At the HSE level, a Mg(Hf)-N(O) pair in monoclinic hafnium(IV) oxide (most stable configuration of each charge state) (remark: not checked against measurements) shows a relaxation volume (charge +2, Fermi level at the valence band top) of 5.0 Å³ and a relaxation volume (charge +2, Fermi level at the conduction band bottom) of 5.2 Å³.

According to r²SCAN, a Zn atom (with a share of the trapped electrons; neighbours O at 2.00, 2.07 and 2.21 Å; nearest metal Zn at 2.49 Å; 4.1 Å from the defect) at interstitial H (charge -1; as a hydroxyl; nearest metals Ga at 2.4 Å, Zn at 2.5 Å, Zn at 2.5 Å, Zn at 2.9 Å and Ga at 3.1 Å) in amorphous InGaZnO4 of low density (5.53 g/cm³) (remark: such values missed their lab check; a learned potential made the glass; it may ionize in a larger cell; metals trap two of the electrons, and in HSE06 such forms are almost never as stable as charge +1; includes a lasting rearrangement of the glass) has a quadrupole coupling C_Q of ⁶⁷Zn of 21.4 MHz and a field-gradient asymmetry η of 0.49.